DFT results

Si(100)-(2×1), with one Cl on each dimer atom, etch step (*Ge)(*Si)(*SiCl)SiCl + HCl(g) → (*Ge)(*SiCl)SiCl2 + *SiH (HCl breaking the Si-Si back bond; Ge in place of one of the site's Si neighbours), 1.18 nm² cell / transition-state theory on RPBE//r2SCAN+rVV10 (remark: r2SCAN+rVV10 missed its lab check on barriers; a higher saddle may lie on the way) / log10(r/s⁻¹) for barrier crossing per vacant site from the gas at 1 Torr and 25 °C -35.5 / log10(r/s⁻¹) for barrier crossing per vacant site from the gas at 1 Torr and 250 °C -19.1 / log10(r/s⁻¹) for barrier crossing per vacant site from the gas at 1 Torr and 600 °C -10.2